tantalum monoarsenide (I41md), W atom occupying an As lattice site (W_As), 25% W substitution by r2SCAN+D3(BJ)+SOC → theoretical energy of the lowest unoccupied state relative to the highest occupied state 0.000 eV
CuDyOSe (P4/nmm) by r²SCAN (remark: not the ground state) → density of electronic states g(E) within roughly 0.2 eV on either side of the Fermi level 1.307 states/eV per atom, spin polarization ratio near the Fermi energy -89.97 %, largest single-site spin moment (m_max) 4.808 μB
SrCuO2 (Cmcm), Ca substituting for Sr, 1 in 8 by HSE06 (remark: doubtful: the cells may differ in a second way, such as a distortion that only some of them made, so their differences needn't come from the stated change) → density of electronic states g(E) within roughly 0.4 eV on either side of the Fermi level 0.101 states/eV per atom
CrHfP(001) surface (Pnma), 11.2 Å thick layer by r²SCAN (remark: doubtful) → density of electronic states g(E) within roughly 0.2 eV on either side of the Fermi level 0.660 states/eV per atom, spin polarization ratio near the Fermi energy 38.02 %, largest single-site spin moment (m_max) 2.224 μB
SrPdAu4 (P-6m2), neutral Au vacancy (6-fold site), 36-atom cell by PBEsol (remark: doubtful) → density of electronic states g(E) within roughly 0.4 eV on either side of the Fermi level 0.251 states/eV per atom
V6IrNi (Pm-3), Co substituting for Ni, 1 in 4 by HSE06 → density of electronic states g(E) within roughly 0.4 eV on either side of the Fermi level 0.644 states/eV per atom
Ga2V5Si (I4/mcm), Al atom occupying a Ga lattice site (Al_Ga), 25% Al substitution by LDA → density of electronic states g(E) within roughly 0.4 eV on either side of the Fermi level 0.645 states/eV per atom
InRuLa(10-10) surface (P-62m), 19.3 Å thick layer by r2SCAN+SOC → density of electronic states g(E) within roughly 0.2 eV on either side of the Fermi level 0.589 states/eV per atom